When VSe (vanadium monoselenide) (P6₃/mmc) (+1.2% biaxial strain in the (10-10) plane) is calculated with r2SCAN (remark: not the ground state), the net magnetic moment μ is 1.50 Bohr magnetons per atom.
When Sn₄Fe₃Mn (R3) is calculated with PBEsol, the net magnetic moment μ is 0.76 Bohr magnetons per atom.
When V2ZrCo3 (P4/mmm) is calculated with r2SCAN, the net magnetic moment μ is 0.83 Bohr magnetons per atom.
When HgCo₂RhSc₄ (R3̄m) (+2.4% biaxial strain in the (0001) plane, other dimensions held) is calculated with r2SCAN, the net magnetic moment μ is 0.28 Bohr magnetons per atom.